{"compound": "Co3Ni(11-20) surface", "space_group": "R-3m", "system": "film 7.3 angstroms in thickness", "method": "HSE03", "net spin moment [μ_B/atom]": 1.67}
{"compound": "V3Se2S2", "space_group": "Cm", "method": "MS-PBEl", "remark": "doubtful: the cells may be in different spin or electronic states, so their differences needn't come from the stated change", "net spin moment [μ_B/atom]": 0.27}
{"compound": "EuPtGe", "space_group": "P213", "method": "HSE", "net spin moment [μ_B/atom]": 2.33}
{"compound": "Sc3CoCu2(0 1 0) surface", "space_group": "Cmmm", "system": "film 13.4 angstroms in thickness", "method": "HSE", "net spin moment [μ_B/atom]": 0.00}
{"compound": "Co3PtNi2", "space_group": "C2/m", "method": "HSE12s", "remark": "doubtful: the run may have ended in a false, metastable or unconverged electronic or spin state", "net spin moment [μ_B/atom]": 1.46}
{"compound": "La4FeNiO8", "space_group": "C2/m", "method": "N12", "net spin moment [μ_B/atom]": 0.26}
{"compound": "HfVSnS6", "space_group": "Cm", "system": "2D sheet, 2-layer-thick film", "method": "r2SCAN+D3(BJ)", "net spin moment [μ_B/atom]": 0.11}
{"compound": "CrAl12(0 0 1) surface", "space_group": "Im-3", "system": "film 7.5 angstroms in thickness", "method": "HSE", "net spin moment [μ_B/atom]": 0.17}